1. isolated neutral Na–Ar atom pair, lowest-lying state found, classical elastic scattering, repulsive part of the interaction, vs. relative kinetic energy: scalar-relativistic LDA (remark: not checked against measurements) diffusion cross-section Q⁽¹⁾ at E = 100 eV 2.80 Å², diffusion cross-section Q⁽¹⁾ at E = 300 eV 1.44 Å², diffusion cross-section Q⁽¹⁾ at E = 1000 eV 0.666 Å², diffusion cross-section Q⁽¹⁾ at E = 3000 eV 0.266 Å²
2. an isolated pair of neutral Se and Y atoms, lowest electronic state found, classical scattering by the repulsive part of the potential, by centre-of-mass energy: scalar-relativistic MP2 (remark: not checked against measurements; less sure, as one determinant describes the pair poorly) diffusion cross-section Q⁽¹⁾ at E = 100 eV 4.71 Å², diffusion cross-section Q⁽¹⁾ at E = 300 eV 2.86 Å², diffusion cross-section Q⁽¹⁾ at E = 1000 eV 1.50 Å², diffusion cross-section Q⁽¹⁾ at E = 3000 eV 0.795 Å²
3. isolated neutral In–Hf atom pair, lowest-lying state found, classical elastic scattering, repulsive part of the interaction, vs. relative kinetic energy: scalar-relativistic r2SCAN (remark: not checked against measurements) diffusion cross-section Q⁽¹⁾ at E = 100 eV 5.43 Å², diffusion cross-section Q⁽¹⁾ at E = 300 eV 3.47 Å², diffusion cross-section Q⁽¹⁾ at E = 1000 eV 2.00 Å², diffusion cross-section Q⁽¹⁾ at E = 3000 eV 1.13 Å²
4. an isolated pair of neutral F and Br atoms, lowest electronic state found, classical scattering by the repulsive part of the potential, by centre-of-mass energy: scalar-relativistic LDA (remark: not checked against measurements) diffusion cross-section Q⁽¹⁾ at E = 100 eV 2.58 Å², diffusion cross-section Q⁽¹⁾ at E = 300 eV 1.60 Å², diffusion cross-section Q⁽¹⁾ at E = 1000 eV 0.770 Å², diffusion cross-section Q⁽¹⁾ at E = 3000 eV 0.346 Å²
5. isolated neutral Rh–Ag atom pair, lowest-lying state found, classical elastic scattering, repulsive part of the interaction, vs. relative kinetic energy: scalar-relativistic r2SCAN (remark: not checked against measurements) diffusion cross-section Q⁽¹⁾ at E = 100 eV 4.97 Å², diffusion cross-section Q⁽¹⁾ at E = 300 eV 3.19 Å², diffusion cross-section Q⁽¹⁾ at E = 1000 eV 1.84 Å², diffusion cross-section Q⁽¹⁾ at E = 3000 eV 1.02 Å²
6. an isolated pair of neutral Li and Sr atoms, lowest electronic state found, classical scattering by the repulsive part of the potential, by centre-of-mass energy: scalar-relativistic r2SCAN (remark: not checked against measurements) diffusion cross-section Q⁽¹⁾ at E = 100 eV 2.15 Å², diffusion cross-section Q⁽¹⁾ at E = 300 eV 1.03 Å², diffusion cross-section Q⁽¹⁾ at E = 1000 eV 0.420 Å², diffusion cross-section Q⁽¹⁾ at E = 3000 eV 0.152 Å²
7. isolated neutral V–Kr atom pair, lowest-lying state found, classical elastic scattering, repulsive part of the interaction, vs. relative kinetic energy: scalar-relativistic ωB97M-V (remark: not checked against measurements) diffusion cross-section Q⁽¹⁾ at E = 100 eV 4.13 Å², diffusion cross-section Q⁽¹⁾ at E = 300 eV 2.47 Å², diffusion cross-section Q⁽¹⁾ at E = 1000 eV 1.26 Å², diffusion cross-section Q⁽¹⁾ at E = 3000 eV 0.616 Å²
8. isolated neutral Mg–Xe atom pair, lowest-lying state found, classical elastic scattering, repulsive part of the interaction, vs. relative kinetic energy: scalar-relativistic Hartree-Fock (remark: not checked against measurements) diffusion cross-section Q⁽¹⁾ at E = 100 eV 4.29 Å², diffusion cross-section Q⁽¹⁾ at E = 300 eV 2.40 Å², diffusion cross-section Q⁽¹⁾ at E = 1000 eV 1.20 Å², diffusion cross-section Q⁽¹⁾ at E = 3000 eV 0.557 Å²
9. isolated neutral Na–Zr atom pair, lowest-lying state found, classical elastic scattering, repulsive part of the interaction, vs. relative kinetic energy: scalar-relativistic PBE0 (remark: not checked against measurements) diffusion cross-section Q⁽¹⁾ at E = 100 eV 3.45 Å², diffusion cross-section Q⁽¹⁾ at E = 300 eV 1.90 Å², diffusion cross-section Q⁽¹⁾ at E = 1000 eV 0.945 Å², diffusion cross-section Q⁽¹⁾ at E = 3000 eV 0.435 Å²
10. isolated neutral P–Os atom pair, lowest-lying state found, classical elastic scattering, repulsive part of the interaction, vs. relative kinetic energy: scalar-relativistic PBE0 (remark: not checked against measurements) diffusion cross-section Q⁽¹⁾ at E = 100 eV 3.92 Å², diffusion cross-section Q⁽¹⁾ at E = 300 eV 2.48 Å², diffusion cross-section Q⁽¹⁾ at E = 1000 eV 1.32 Å², diffusion cross-section Q⁽¹⁾ at E = 3000 eV 0.674 Å²
11. an isolated pair of neutral He and Mn atoms, lowest electronic state found, classical scattering by the repulsive part of the potential, by centre-of-mass energy: scalar-relativistic MP2 (remark: not checked against measurements) diffusion cross-section Q⁽¹⁾ at E = 100 eV 1.19 Å², diffusion cross-section Q⁽¹⁾ at E = 300 eV 0.562 Å², diffusion cross-section Q⁽¹⁾ at E = 1000 eV 0.220 Å², diffusion cross-section Q⁽¹⁾ at E = 3000 eV 0.0742 Å²
12. isolated neutral O–Au atom pair, lowest-lying state found, classical elastic scattering, repulsive part of the interaction, vs. relative kinetic energy: scalar-relativistic CCSD(T) (remark: not checked against measurements) diffusion cross-section Q⁽¹⁾ at E = 100 eV 3.01 Å², diffusion cross-section Q⁽¹⁾ at E = 300 eV 1.85 Å², diffusion cross-section Q⁽¹⁾ at E = 1000 eV 0.973 Å², diffusion cross-section Q⁽¹⁾ at E = 3000 eV 0.473 Å²
13. isolated neutral Ca–Te atom pair, lowest-lying state found, classical elastic scattering, repulsive part of the interaction, vs. relative kinetic energy: scalar-relativistic PBE0 (remark: not checked against measurements) diffusion cross-section Q⁽¹⁾ at E = 100 eV 4.94 Å², diffusion cross-section Q⁽¹⁾ at E = 300 eV 2.91 Å², diffusion cross-section Q⁽¹⁾ at E = 1000 eV 1.45 Å², diffusion cross-section Q⁽¹⁾ at E = 3000 eV 0.722 Å²
14. isolated neutral Li–I atom pair, lowest-lying state found, classical elastic scattering, repulsive part of the interaction, vs. relative kinetic energy: scalar-relativistic ωB97M-V (remark: not checked against measurements) diffusion cross-section Q⁽¹⁾ at E = 100 eV 2.35 Å², diffusion cross-section Q⁽¹⁾ at E = 300 eV 1.23 Å², diffusion cross-section Q⁽¹⁾ at E = 1000 eV 0.512 Å², diffusion cross-section Q⁽¹⁾ at E = 3000 eV 0.203 Å²
15. isolated neutral P–Y atom pair, lowest-lying state found, classical elastic scattering, repulsive part of the interaction, vs. relative kinetic energy: scalar-relativistic Hartree-Fock (remark: not checked against measurements) diffusion cross-section Q⁽¹⁾ at E = 100 eV 4.06 Å², diffusion cross-section Q⁽¹⁾ at E = 300 eV 2.38 Å², diffusion cross-section Q⁽¹⁾ at E = 1000 eV 1.12 Å², diffusion cross-section Q⁽¹⁾ at E = 3000 eV 0.530 Å²
16. isolated neutral B–Ta atom pair, lowest-lying state found, classical elastic scattering, repulsive part of the interaction, vs. relative kinetic energy: scalar-relativistic r2SCAN (remark: not checked against measurements) diffusion cross-section Q⁽¹⁾ at E = 100 eV 2.48 Å², diffusion cross-section Q⁽¹⁾ at E = 300 eV 1.46 Å², diffusion cross-section Q⁽¹⁾ at E = 1000 eV 0.703 Å², diffusion cross-section Q⁽¹⁾ at E = 3000 eV 0.321 Å²
17. isolated neutral C–Sc atom pair, lowest-lying state found, classical elastic scattering, repulsive part of the interaction, vs. relative kinetic energy: scalar-relativistic r2SCAN (remark: not checked against measurements) diffusion cross-section Q⁽¹⁾ at E = 100 eV 1.91 Å², diffusion cross-section Q⁽¹⁾ at E = 300 eV 1.10 Å², diffusion cross-section Q⁽¹⁾ at E = 1000 eV 0.468 Å², diffusion cross-section Q⁽¹⁾ at E = 3000 eV 0.184 Å²
18. isolated neutral P–Sb atom pair, lowest-lying state found, classical elastic scattering, repulsive part of the interaction, vs. relative kinetic energy: scalar-relativistic r2SCAN (remark: not checked against measurements) diffusion cross-section Q⁽¹⁾ at E = 100 eV 4.17 Å², diffusion cross-section Q⁽¹⁾ at E = 300 eV 2.48 Å², diffusion cross-section Q⁽¹⁾ at E = 1000 eV 1.29 Å²
19. an isolated pair of neutral Mn and Te atoms, lowest electronic state found, classical scattering by the repulsive part of the potential, by centre-of-mass energy: scalar-relativistic MP2 (remark: not checked against measurements; less sure, as one determinant describes the pair poorly) diffusion cross-section Q⁽¹⁾ at E = 100 eV 4.55 Å², diffusion cross-section Q⁽¹⁾ at E = 300 eV 2.83 Å², diffusion cross-section Q⁽¹⁾ at E = 1000 eV 1.49 Å², diffusion cross-section Q⁽¹⁾ at E = 3000 eV 0.783 Å²
20. isolated neutral Li–Se atom pair, lowest-lying state found, classical elastic scattering, repulsive part of the interaction, vs. relative kinetic energy: scalar-relativistic LDA (remark: not checked against measurements) diffusion cross-section Q⁽¹⁾ at E = 100 eV 1.73 Å², diffusion cross-section Q⁽¹⁾ at E = 300 eV 0.895 Å², diffusion cross-section Q⁽¹⁾ at E = 1000 eV 0.358 Å², diffusion cross-section Q⁽¹⁾ at E = 3000 eV 0.134 Å²
21. an isolated pair of neutral Ca and Cu atoms, lowest electronic state found, classical scattering by the repulsive part of the potential, by centre-of-mass energy: scalar-relativistic MP2 (remark: not checked against measurements) diffusion cross-section Q⁽¹⁾ at E = 100 eV 3.21 Å², diffusion cross-section Q⁽¹⁾ at E = 300 eV 1.91 Å², diffusion cross-section Q⁽¹⁾ at E = 1000 eV 1.02 Å², diffusion cross-section Q⁽¹⁾ at E = 3000 eV 0.507 Å²
22. isolated neutral Ne–P atom pair, lowest-lying state found, classical elastic scattering, repulsive part of the interaction, vs. relative kinetic energy: scalar-relativistic PBE0 (remark: not checked against measurements) diffusion cross-section Q⁽¹⁾ at E = 100 eV 2.21 Å², diffusion cross-section Q⁽¹⁾ at E = 300 eV 1.29 Å², diffusion cross-section Q⁽¹⁾ at E = 1000 eV 0.546 Å², diffusion cross-section Q⁽¹⁾ at E = 3000 eV 0.217 Å²
23. isolated neutral S–Cr atom pair, lowest-lying state found, classical elastic scattering, repulsive part of the interaction, vs. relative kinetic energy: scalar-relativistic Hartree-Fock (remark: not checked against measurements) diffusion cross-section Q⁽¹⁾ at E = 100 eV 3.16 Å², diffusion cross-section Q⁽¹⁾ at E = 300 eV 1.86 Å², diffusion cross-section Q⁽¹⁾ at E = 1000 eV 0.900 Å², diffusion cross-section Q⁽¹⁾ at E = 3000 eV 0.406 Å²
24. isolated neutral Cd–Te atom pair, lowest-lying state found, classical elastic scattering, repulsive part of the interaction, vs. relative kinetic energy: scalar-relativistic MP2 (remark: not checked against measurements) diffusion cross-section Q⁽¹⁾ at E = 100 eV 5.40 Å²
25. an isolated pair of neutral Ge and Ta atoms, lowest electronic state found, classical scattering by the repulsive part of the potential, by centre-of-mass energy: scalar-relativistic PBE0 (remark: not checked against measurements) diffusion cross-section Q⁽¹⁾ at E = 100 eV 4.56 Å², diffusion cross-section Q⁽¹⁾ at E = 300 eV 2.92 Å², diffusion cross-section Q⁽¹⁾ at E = 1000 eV 1.66 Å², diffusion cross-section Q⁽¹⁾ at E = 3000 eV 0.933 Å²
26. an isolated pair of neutral Zr and Ba atoms, lowest electronic state found, classical scattering by the repulsive part of the potential, by centre-of-mass energy: scalar-relativistic CCSD(T) (remark: not checked against measurements; less sure, as one determinant describes the pair poorly) diffusion cross-section Q⁽¹⁾ at E = 100 eV 5.84 Å², diffusion cross-section Q⁽¹⁾ at E = 300 eV 3.64 Å², diffusion cross-section Q⁽¹⁾ at E = 1000 eV 1.95 Å², diffusion cross-section Q⁽¹⁾ at E = 3000 eV 1.04 Å²
27. an isolated pair of neutral Be and Sc atoms, lowest electronic state found, classical scattering by the repulsive part of the potential, by centre-of-mass energy: scalar-relativistic ωB97M-V (remark: not checked against measurements) diffusion cross-section Q⁽¹⁾ at E = 100 eV 1.85 Å², diffusion cross-section Q⁽¹⁾ at E = 300 eV 0.916 Å², diffusion cross-section Q⁽¹⁾ at E = 1000 eV 0.357 Å², diffusion cross-section Q⁽¹⁾ at E = 3000 eV 0.131 Å²
28. isolated neutral Ni–Cd atom pair, lowest-lying state found, classical elastic scattering, repulsive part of the interaction, vs. relative kinetic energy: scalar-relativistic MP2 (remark: not checked against measurements; less sure, as one determinant describes the pair poorly; far from CCSD(T), as second order isn't enough) diffusion cross-section Q⁽¹⁾ at E = 100 eV 4.31 Å², diffusion cross-section Q⁽¹⁾ at E = 300 eV 2.69 Å²
29. isolated neutral B–Sn atom pair, lowest-lying state found, classical elastic scattering, repulsive part of the interaction, vs. relative kinetic energy: scalar-relativistic CCSD(T) (remark: not checked against measurements) diffusion cross-section Q⁽¹⁾ at E = 100 eV 2.63 Å², diffusion cross-section Q⁽¹⁾ at E = 300 eV 1.47 Å², diffusion cross-section Q⁽¹⁾ at E = 1000 eV 0.684 Å², diffusion cross-section Q⁽¹⁾ at E = 3000 eV 0.289 Å²
30. isolated neutral Mg–Tl atom pair, lowest-lying state found, classical elastic scattering, repulsive part of the interaction, vs. relative kinetic energy: scalar-relativistic MP2 (remark: not checked against measurements) diffusion cross-section Q⁽¹⁾ at E = 100 eV 4.07 Å², diffusion cross-section Q⁽¹⁾ at E = 300 eV 2.49 Å², diffusion cross-section Q⁽¹⁾ at E = 1000 eV 1.27 Å²
31. isolated neutral C–Au atom pair, lowest-lying state found, classical elastic scattering, repulsive part of the interaction, vs. relative kinetic energy: scalar-relativistic MP2 (remark: not checked against measurements) diffusion cross-section Q⁽¹⁾ at E = 100 eV 2.69 Å², diffusion cross-section Q⁽¹⁾ at E = 300 eV 1.65 Å², diffusion cross-section Q⁽¹⁾ at E = 1000 eV 0.842 Å², diffusion cross-section Q⁽¹⁾ at E = 3000 eV 0.392 Å²
32. an isolated pair of neutral Co and Au atoms, lowest electronic state found, classical scattering by the repulsive part of the potential, by centre-of-mass energy: scalar-relativistic LDA (remark: not checked against measurements) diffusion cross-section Q⁽¹⁾ at E = 100 eV 4.33 Å², diffusion cross-section Q⁽¹⁾ at E = 300 eV 2.79 Å², diffusion cross-section Q⁽¹⁾ at E = 1000 eV 1.61 Å², diffusion cross-section Q⁽¹⁾ at E = 3000 eV 0.903 Å²